First-principles data

1. MgCr₂SnO₆ (space group R3): r²SCAN (remark: without LO-TO splitting) top optical phonon 656 cm-1
2. SrAg2Al (space group R3m): MACE-MPA-0 (machine-learned potential) (remark: without LO-TO splitting) top optical phonon 239 cm-1
3. MgZn₂Ga₂O₆ (space group R3m): PBEsol (remark: without LO-TO splitting) top optical phonon 654 cm-1
4. ScHfN2 (space group R-3m): r²SCAN (remark: without LO-TO splitting) top optical phonon 593 cm-1